Computed values

LuThPt (Cmcm) by DFT-r2SCAN => ρ 13.19 g/cm^3, cohesive energy (E_coh) 6.16 eV atom⁻¹, Fermi-level density of states 0.81 per eV per atom